Simulation summary

Compound	Case	Theory	Remark	Ea,des of the gaseous product at 250 °C (Arrhenius) [eV]	Common logarithm of k_des in s⁻¹ for the volatile product at 250 °C
amorphous SiO2 film surface with an areal OH density of 4.1/nm²	reaction C6H4N3* + H2O → benzotriazole + OH* at a full inhibitor layer of benzotriazole (bound by benzotriazole + OH* → C6H4N3* + H2O; 2.1 per nm²), A = 1.45 nm², P = 10 Pa	transition-state theory on HSE06-D3(BJ)//r²SCAN+rVV10	r2SCAN+rVV10 missed its lab check on layers' densities and losses; one patch of a glass that a learned potential made; the slab has a lower form	0.70	10.2